Simulation summary

| Compound | Space group | System | Functional | Vacuum work function [eV] |
|---|---|---|---|---|
| AuPt$_{2}$Sc$_{3}$ (100) | P4/mmm, No. 123 | terminated by a half-occupied layer of Pt$_{2}$Au over 3 Sc | r2SCAN | 4.34 |
| Co$_{2}$CaAs$_{2}$ (001) | I4/mmm, No. 139 | terminated by Ca over As | r2SCAN | 2.29 |